{"compound": "(111) L12 Ni₃Fe surface", "system": "6.0 Å thick film", "method": "PBEsol", "remark": "doubtful", "spin polarisation near the Fermi level [%]": -54.42}
{"compound": "Mn1 Pt3", "system": "(111) film, approximately 9 Å thick, with Nb on the outermost Mn sites", "method": "PBEsol", "spin polarisation near the Fermi level [%]": 28.70, "largest spin moment on one atom [μB]": 3.768}
{"compound": "(110) Ag1 Al2 Co1 surface", "space_group": "#123", "system": "4.0 Å thick film", "method": "PBEsol", "remark": "doubtful", "spin polarisation near the Fermi level [%]": -11.13}